Simulation summary

formula; system; method; remark; result
the reaction N2H4* + Cl* → NH2NH* + HCl* on Ru(0001) precovered with 5.9 Cl per nm²; 1.02 nm² cell; optB88-vdW//rev-vdW-DF2; the same calculation in rev-vdW-DF2 missed its lab check on clean surfaces' barriers; "ETS − EIS, with the reactants adsorbed separately as the initial state 1.85 eV; reverse activation energy relative to the separately adsorbed products 0.85 eV"
reaction Mo(CH2CHCH2)Cp(CO)2* + O* → Mo(CH2CHCH2)Cp(CO)* + CO2* on Mo(110) precovered with 4.6 O per nm²; 1.75 nm² cell; rev-vdW-DF2; "this method missed its lab check on clean surfaces' barriers; the barrier may be too high, as the path starts above the reactants' lowest state"; ETS − EIS, with the reactants adsorbed separately as the initial state 2.59 eV
reaction Ir(cod)(Cp)* + O* → Ir(cyclo[CCH2CH2CHCHCH2CH2CH])(Cp)* + OH* on Ir(211) precovered with 7.7 O per nm²; 1.82 nm² cell, cod: 1,5-cyclooctadiene; RPBE//rev-vdW-DF2; -; ETS − EIS, with the reactants adsorbed separately as the initial state 0.58 eV
the reaction Hf(CH3)* + H* → Hf* + CH4* on Hf/N-terminated HfN(100); -; rev-vdW-DF2; "this method missed its lab check; the saddle is only one stage's, and another may be higher; a lower minimum lies just before the saddle; DFT didn't follow the whole path"; ETS − EIS, with the reactants adsorbed separately as the initial state 1.17 eV
surface reaction RhCl(CO)₂* + Al* ⟶ Rh(CO)₂* + AlCl* on the Rh(100) slab; -; RPBE//rev-vdW-DF2; -; ETS − EIS, with the reactants adsorbed separately as the initial state 0.20 eV
elementary step AlCl₂* + NiCl₂* → AlCl₃* + NiCl* on Al-terminated NiAl(100); -; r2SCAN+rVV10//rev-vdW-DF2; "the same calculation in rev-vdW-DF2 missed its lab check; the saddle has no imaginary mode on a rigid slab; the saddle is only one stage's, and another may be higher; DFT didn't follow the whole path"; ETS − EIS, with the reactants adsorbed separately as the initial state 0.26 eV
reaction Al(CH3CH(CH2)CH3)3Cl* + ZrCpCl2* → Al(CH3CH(CH2)CH3)2Cl* + Zr(CH3CH(CH2)CH3)CpCl2* on Al-terminated D023-ZrAl3(110); -; rev-vdW-DF2; this method missed its lab check; ETS − EIS, with the reactants adsorbed separately as the initial state 1.49 eV
the reaction Ni(iPr-amd)2* + H* → Ni(iPr-amd)* + HiPr-amd* on Ni/Si-terminated NiSi(111) precovered with 2.6 H per nm²; 1.54 nm² cell, HiPr-amd: N,N'-diisopropylacetamidine, iPr-amd: N,N'-diisopropylacetamidinate; RPBE//rev-vdW-DF2; "the layer rearranges into a higher form than its reference, and a lower one may exist; a lower path may have been missed"; ETS − EIS, with the reactants adsorbed separately as the initial state 0.67 eV
elementary step TaCl₅(ads) + Si(ads) → TaCl₄(ads) + SiCl(ads) on Si-terminated TaSi₂(10-12) at a precoverage of 11.8 Si nm⁻²; 1.53 nm² cell; rev-vdW-DF2; "this method missed its lab check on clean surfaces' barriers; a ligand has nearly left the adsorbed molecule; the surface itself rearranges"; ETS − EIS, with the reactants adsorbed separately as the initial state 0.67 eV
reaction of adsorbed Al(CH₃CH(CH₂)CH₃)3 with adsorbed CuCl to Al(CH₃CH(CH₂)CH₃)3Cl* + Cu* on η2 phase CuAl(001), Al/Cu-terminated, axes b < c < a; -; rev-vdW-DF2; "this method missed its lab check; a pose with a barely broken bond is lower; only an estimate, as no saddle converged"; ETS − EIS, with the reactants adsorbed separately as the initial state 1.66 eV
the reaction Si3H8* + Cl* → SiH3SiH2SiH2* + HCl* on Si-terminated MnP-type RhSi(011) (axes b < a < c) precovered with 7.6 Cl per nm²; 1.58 nm² cell; optB88-vdW//rev-vdW-DF2; "the same calculation in rev-vdW-DF2 missed its lab check on clean surfaces' barriers; an adsorbed state may be short-lived; the layer rearranges into a higher form than its reference, and a lower one may exist"; ETS − EIS, with the reactants adsorbed separately as the initial state 1.22 eV
elementary step Al(CH₃CH(CH₂)CH₃)3F* + IrF₅* → Al(CH₃CH(CH₂)CH₃)2F* + Ir(CH₃CH(CH₂)CH₃)F₅* on the mixed Al/Ir termination of IrAl(110); -; r2SCAN+rVV10//rev-vdW-DF2; "the same calculation in rev-vdW-DF2 missed its lab check; a bond is so stretched that an adsorbate may be little more than its pieces; the barrier may be far too high, as the path may not begin at the reactant's lowest pose; the path may not begin at the reactant's pose; only an estimate, as no saddle converged"; ETS − EIS, with the reactants adsorbed separately as the initial state 0.87 eV
surface reaction Ni(CH₂CHCH₂)* + O* ⟶ Ni(CH₂CHCH)* + OH* on the Ni(111) slab; -; r2SCAN+rVV10//rev-vdW-DF2; the same calculation in rev-vdW-DF2 missed its lab check; ETS − EIS, with the reactants adsorbed separately as the initial state 1.04 eV
surface reaction RuO₃(OH)(ads) + H(ads) → RuO₃(ads) + H₂O(ads) on Al/Ru-terminated RuAl(110); -; rev-vdW-DF2; "this method missed its lab check; the saddle is only one stage's, and another may be higher; DFT didn't follow the whole path"; ETS − EIS, with the reactants adsorbed separately as the initial state 1.34 eV
reaction WH2Cp2* + O* → WH2(cyclo[CCHCHCHCH])(Cp)* + OH* on W(110); -; RPBE//rev-vdW-DF2; an adsorbate's ring lies on the surface, and has nearly left its metal; ETS − EIS, with the reactants adsorbed separately as the initial state 1.60 eV
reaction Pt(CH2CHCH2)2* + H* → Pt(CH2CHCH2)* + CH3CHCH2* on Si-terminated PtSi(011) (axes b < a < c) precovered with 2.5 H per nm²; 1.58 nm² cell; RPBE//rev-vdW-DF2; "the barrier may be too low, as DFT didn't follow the whole path; DFT didn't follow the whole path"; ETS − EIS, with the reactants adsorbed separately as the initial state 1.87 eV
reaction Cu(P(CH3)3)(acac)* + H* → Cu(P(CH3)3)* + Hacac* on Al/Cu-terminated θ-CuAl2(101); Hacac: acetylacetone (enol), acac: acetylacetonate; RPBE//rev-vdW-DF2; only an estimate, as no saddle converged; ETS − EIS, with the reactants adsorbed separately as the initial state 0.99 eV
surface reaction MoF₂* + H* → MoF* + HF* on the Si-terminated Mo₅Si₃(110) surface; -; optB88-vdW//rev-vdW-DF2; "the same calculation in rev-vdW-DF2 missed its lab check; the saddle is only one stage's, and another may be higher; DFT didn't follow the whole path"; ETS − EIS, with the reactants adsorbed separately as the initial state 1.25 eV
step WBr₅* + Si* → WBr₄* + SiBr* on Si-terminated tetragonal WSi₂(112) at a pre-existing Si coverage of 14.5 per nm²; 1.24 nm² cell; r2SCAN+rVV10//rev-vdW-DF2; "the same calculation in rev-vdW-DF2 missed its lab check on clean surfaces' barriers; it may split as it lands; the surface itself rearranges; the search may have missed a lower arrangement of the layer; only an estimate, as no saddle converged"; ETS − EIS, with the reactants adsorbed separately as the initial state 1.53 eV
reaction H2* + Cl* → HCl* + H* on Al-terminated γ-TiAl(110) precovered with 11.0 Cl per nm²; 1.37 nm² cell; optB88-vdW//rev-vdW-DF2; "the same calculation in rev-vdW-DF2 missed its lab check on clean surfaces' barriers; the surface itself rearranges; the layer rearranges into a lower form than its reference; the layer has a lower arrangement that the search missed; the barrier may be too high, as the path starts above the reactants' lowest state; may include a further rebuilding of the surface; the layer is metastable"; ETS − EIS, with the reactants adsorbed separately as the initial state 3.16 eV
surface step HfCl₄* + SiCl₃* → HfCl₃* + SiCl₄* at the Si-terminated (210) surface of HfSi (axes b < c < a); -; rev-vdW-DF2; "this method missed its lab check; further bonds break past the saddle; the top lies below the separated reactants or products"; ETS − EIS, with the reactants adsorbed separately as the initial state 1.67 eV
surface reaction CH₃NC(CH₃)NCH₂* + O* ⟶ CH₃NC(CH₃)NCH* + OH* on the Cu(111) slab; -; r2SCAN+rVV10//rev-vdW-DF2; the same calculation in rev-vdW-DF2 missed its lab check; ETS − EIS, with the reactants adsorbed separately as the initial state 0.94 eV
the reaction Co(acac)3* + H* → Co(acac)2* + Hacac* on Co/Si-terminated CoSi(100) precovered with 10.2 H per nm²; 1.56 nm² cell, Hacac: acetylacetone (enol), acac: acetylacetonate; rev-vdW-DF2; "this method missed its lab check on clean surfaces' barriers; the barrier may be too low, as DFT didn't follow the whole path; DFT didn't follow the whole path"; ETS − EIS, with the reactants adsorbed separately as the initial state 0.91 eV
surface reaction ZrF₄* + SiCl₃* → ZrF₃* + SiCl₃F* on the Si-terminated ZrSi₂(021) surface (axes c < a < b); -; optB88-vdW//rev-vdW-DF2; "the same calculation in rev-vdW-DF2 missed its lab check; further bonds break past the saddle"; ETS − EIS, with the reactants adsorbed separately as the initial state 1.16 eV